{"compound": "1T-hafnium disulphide", "system": "+1.5% (0001) biaxial strain", "method": "PBE+D3(BJ)", "average volume per atom [Å³ per atom]": 22.0}